Computed values

Ge(111), with one H on each top Ge atom, etch step (*Ge)GeH2F + HCl(g) → *GeH + GeH2ClF(g) (HCl breaking the last Ge-Ge back bond), 1.25 nm² cell by r2SCAN+rVV10 => Ge-Cl distance at the transition state (a bond that the reaction forms) 2.65 Å, Ge-H distance at the transition state (a bond that the reaction forms) 1.85 Å, chlorine–hydrogen separation in the transition state for the bond that breaks 1.82 Å, scissile Ge–Ge bond length in the transition-state geometry 2.77 Å, TS imaginary frequency (lower bound) 685 cm-1